Calculated properties

orthorhombic GeC in Imm2, neutral missing carbon atom (v_C) (site 1 of 3), calculated in a cell of 30 atoms
functional: r2SCAN
average outward movement of the atoms coordinating the defect site: 0.212 Å
maximum displacement of a host atom from its unrelaxed position: 1.625 Å

tetragonal Na2Au(100) slab in I4/mcm, 11.1 Å thick film
functional: PBE
remark: doubtful
density of electronic states g(E) within roughly 0.2 eV on either side of the Fermi level: 0.307 states/eV per atom

tetragonal ordered AlP0.8As0.2(100) slab in I-4, 17.6 Å thick film
functional: PBE
E_vac − E_CBM: 4.6 eV

NbWC2 in P4/mmm, (110) surface, 4.4 Å film
functional: optB86b-vdW
remark: doubtful: it includes the strain energy of another functional's geometry
surface energy γ: 1.6 J/m²